* amorphous germanium-arsenic-sulfur (21 at.% Ge, 39 at.% As and 40 at.% S): r2SCAN+D3 (remark: a learned potential made the glass) energy of formation per atom -0.0857 eV/atom
* amorphous molybdenum-tungsten-boron-nitrogen (44 at.% Mo, 6 at.% W, 40 at.% B and 10 at.% N): r2SCAN (remark: a learned potential made the glass) mass density 8.864 g cm⁻³, mean bond distance 2.469 angstrom, ΔE_form -0.118 eV/atom
* a-Si₂₁Al₂₀.₂O₃₁.₇N₂₇: r2SCAN (remark: a learned potential made the glass) DC dielectric constant 8.33
* amorphous Fe76B19Si5: r2SCAN (remark: a learned potential made the glass) mass density 7.166 g cm⁻³, average CN 12.1, mean bond distance 2.476 angstrom, ΔE_form -0.00481 eV/atom
* amorphous Si37La36Hf27 oxide: r2SCAN (remark: a learned potential made the glass) DC dielectric constant 13.9
* a-Si₁₁.₉B₉.₉Ca₉.₉Al₇.₉O₆₀.₄: r2SCAN (remark: a learned potential made the glass) DC dielectric constant 6.86
* a-BC:H (16 at.% B, 66 at.% C and 18 at.% H, 2.053 g/cm3): r2SCAN+rVV10 (remark: a learned potential made the glass) modulus of elasticity 191 GPa, average CN 3.39, mean bond distance 1.503 angstrom, ΔE_form 0.325 eV/atom, hydrostatic pressure 3.7 GPa
* a-Ge₂SiTe₃Se₄: r2SCAN with HSE06's shift (remark: a learned potential made the glass) refractive index at a wavelength of 1550 nm 2.928
* a-La₂₄.₃Ta₉.₇Hf₁.₈O₆₄.₂: r2SCAN+rVV10 (remark: a learned potential made the glass) mass density 6.904 g cm⁻³, modulus of elasticity 74.6 GPa, mean number of nearest neighbours around a cation 6.53, mean bond distance 2.344 angstrom, ΔE_form -3.58 eV/atom
* a-Si₃₁.₉Mg₈.₅O₃₄N₂₅.₆: r2SCAN with HSE06's shift (remark: a learned potential made the glass) calculated Tauc optical gap 5.15 eV, refractive index at a wavelength of 633 nm 1.777
* amorphous germanium-antimony-tellurium-selenium (13 at.% Ge, 35 at.% Sb, 25 at.% Te and 27 at.% Se): r2SCAN+rVV10 (remark: a learned potential made the glass) mass density 5.522 g cm⁻³, modulus of elasticity 22.8 GPa, average CN 2.72, mean bond distance 2.728 angstrom, ΔE_form -0.0586 eV/atom
* amorphous germanium-antimony-tellurium-sulfur (15 at.% Ge, 22 at.% Sb, 13 at.% Te and 50 at.% S): r2SCAN with HSE06's shift (remark: a learned potential made the glass; this method failed a lab check: Tauc gap, between like materials) calculated Tauc optical gap 1.47 eV
* amorphous B60C35Si5 at 2.369 g/cm³: r2SCAN with HSE06's shift (remark: a learned potential made the glass; this method failed a lab check: refractive index) refractive index at a wavelength of 633 nm 3.040
* amorphous Hf59Al24Ta17 oxide: r2SCAN with HSE06's shift (remark: a learned potential made the glass) calculated Tauc optical gap 5.02 eV, refractive index at a wavelength of 633 nm 2.029
* a-Si₃₀.₂Na₆.₂O₆₃.₆: r2SCAN+rVV10 (remark: a learned potential made the glass) mass density 2.314 g cm⁻³, modulus of elasticity 62.1 GPa, mean number of nearest neighbours around a cation 4.20, mean bond distance 1.799 angstrom, ΔE_form -2.90 eV/atom
* amorphous Si14In7Se79: r2SCAN with HSE06's shift (remark: a learned potential made the glass) refractive index at a wavelength of 1550 nm 2.529
* a-BC:H (5 at.% B, 89 at.% C and 6 at.% H, 2.377 g/cm3): r2SCAN+rVV10 (remark: a learned potential made the glass) modulus of elasticity 323 GPa, average CN 3.22, mean bond distance 1.475 angstrom, ΔE_form 0.532 eV/atom, hydrostatic pressure -0.38 GPa
* titanium-yttrium-copper-magnesium metallic glass (55 at.% Ti, 26 at.% Y, 12 at.% Cu and 7 at.% Mg): r2SCAN (remark: a learned potential made the glass) mass density 4.670 g cm⁻³, average CN 11.9, mean bond distance 3.067 angstrom, ΔE_form 0.129 eV/atom
* cobalt-iron-boron metallic glass (43 at.% Co, 34 at.% Fe and 23 at.% B): r2SCAN (remark: a learned potential made the glass) mass density 7.813 g cm⁻³, average CN 12.1, mean bond distance 2.421 angstrom, ΔE_form -0.00763 eV/atom
* amorphous germanium-antimony-tellurium-selenium (13 at.% Ge, 25 at.% Sb, 42 at.% Te and 20 at.% Se): r2SCAN+rVV10 (remark: a learned potential made the glass) mass density 5.418 g cm⁻³, modulus of elasticity 18.9 GPa, average CN 2.66, mean bond distance 2.727 angstrom, ΔE_form -0.0463 eV/atom
* amorphous Ti50Pb35Bi15 oxide: r2SCAN+rVV10 (remark: a learned potential made the glass) mass density 6.562 g cm⁻³, modulus of elasticity 57.7 GPa, mean number of nearest neighbours around a cation 5.38, mean bond distance 2.184 angstrom, ΔE_form -2.48 eV/atom
* amorphous gallium-germanium-tellurium-sulfur (12 at.% Ga, 7 at.% Ge, 43 at.% Te and 38 at.% S): r2SCAN with HSE06's shift (remark: a learned potential made the glass) refractive index at a wavelength of 1550 nm 3.584
* a-Si₂₂.₈Mg₁₅.₈O₆₁.₄: r2SCAN+rVV10 (remark: a learned potential made the glass) mass density 2.655 g cm⁻³, modulus of elasticity 88.8 GPa, mean number of nearest neighbours around a cation 4.31, mean bond distance 1.805 angstrom, ΔE_form -2.98 eV/atom
* amorphous germanium-tellurium-selenium (13 at.% Ge, 25 at.% Te and 62 at.% Se): r2SCAN+rVV10 (remark: a learned potential made the glass) mass density 4.688 g cm⁻³, modulus of elasticity 16.0 GPa, average CN 2.32, mean bond distance 2.479 angstrom, ΔE_form -0.0239 eV/atom
* amorphous As40S48Se12: r2SCAN+rVV10 (remark: a learned potential made the glass) mass density 3.393 g cm⁻³, modulus of elasticity 14.3 GPa, average CN 2.40, mean bond distance 2.310 angstrom, ΔE_form -0.0644 eV/atom
* amorphous Ni28Fe27Co23B22: r2SCAN (remark: a learned potential made the glass) mass density 7.943 g cm⁻³, average CN 12.1, mean bond distance 2.412 angstrom, ΔE_form -0.0244 eV/atom
* amorphous germanium-antimony-tellurium-selenium (21 at.% Ge, 22 at.% Sb, 29 at.% Te and 28 at.% Se): r2SCAN with HSE06's shift (remark: a learned potential made the glass; this method failed a lab check: Tauc gap, between like materials) calculated Tauc optical gap 0.830 eV
* a-AsTe: r2SCAN+rVV10 (remark: a learned potential made the glass) mass density 5.349 g cm⁻³, modulus of elasticity 20.0 GPa, average CN 2.55, mean bond distance 2.633 angstrom, ΔE_form 0.122 eV/atom
* amorphous Ge40Te33Se27: r2SCAN (remark: a learned potential made the glass) DC dielectric constant 17.6
* amorphous germanium-antimony-selenium (25 at.% Ge, 15 at.% Sb and 60 at.% Se): r2SCAN with HSE06's shift (remark: a learned potential made the glass) refractive index at a wavelength of 1550 nm 2.899
* amorphous Hf50Ta26Nb24 oxide: r2SCAN with HSE06's shift (remark: a learned potential made the glass) calculated Tauc optical gap 4.42 eV, refractive index at a wavelength of 633 nm 2.130
* a-Mg₁₄.₁Si₁₂.₁B₁₀.₉Al₃.₂O₅₉.₆: r2SCAN with HSE06's shift (remark: a learned potential made the glass) calculated Tauc optical gap 6.35 eV, refractive index at a wavelength of 633 nm 1.563